- Ag2Zn2In2Te3Se3 (P1): LDA (remark: doubtful: it includes the strain energy of another functional's geometry) mixing energy relative to AgZnInTe3 and AgZnInSe3 in the Cm structure 8.405 meV/atom
- InZnAgTe2Se (P1, No. 1): HSE06 (remark: doubtful: it includes the strain energy of another functional's geometry) mixing energy relative to AgZnInTe3 and AgZnInSe3 in the Cm structure 6.844 meV/atom